Simulation summary

[GGA-PBE] Li₃CuNi₃O₈ [#166]: formation energy from the elements = -1.1 eV atom⁻¹
[LDA] TaP₄ [#123] (remark: doubtful: it includes the strain energy of another functional's geometry): formation energy from the elements = -0.3 eV atom⁻¹
[SevenNet-l3i5 (machine-learned potential)] Rh₃Cu₃Al₂ [#166]: formation energy from the elements = -0.3 eV atom⁻¹
[PBE+D3(BJ)] HfMoS₄ [#187]: formation energy from the elements = -1.2 eV atom⁻¹
[MACE-MPA-0+D3(BJ) (machine-learned potential)] ordered GaSe₀.₇₅S₀.₂₅ [#156]: formation energy from the elements = -0.6 eV atom⁻¹
[optB88-vdW] Nb₄VC₅ [#166] (remark: doubtful: it includes the strain energy of another functional's geometry): formation energy from the elements = -0.6 eV atom⁻¹
[PET-OMAD-S (machine-learned potential)] AuZn₂InSe₄ [#121]: formation energy from the elements = -0.4 eV atom⁻¹
[GGA-PBE] InGa₃As₂Sb₂ [#35]: formation energy from the elements = -0.2 eV atom⁻¹
[GGA-PBE] HfZr2TiO8 [C222]: formation energy from the elements = -3.3 eV atom⁻¹
[GGA-PBEsol] PbGe₃ [#186]: formation energy from the elements = 0.2 eV atom⁻¹
[GGA-PBE] ordered In₀.₅Ga₀.₅S [#23] (remark: doubtful: it includes the strain energy of another functional's geometry): formation energy from the elements = -0.4 eV atom⁻¹
[SCAN] GeBeSeTe [#187] (remark: doubtful: it includes the strain energy of another functional's geometry): formation energy from the elements = -0.1 eV atom⁻¹
[LDA] Ag₅InBiO₆ [#149]: formation energy from the elements = -0.8 eV atom⁻¹
[LDA] Hg5S3Se2 [R3m]: formation energy from the elements = -0.2 eV atom⁻¹
[GGA-PBEsol] titanium orthosilicate [#31]: formation energy from the elements = -2.9 eV atom⁻¹
[WC] InGa₂N₃ [#156] (remark: doubtful: it includes the strain energy of another functional's geometry): formation energy from the elements = -0.5 eV atom⁻¹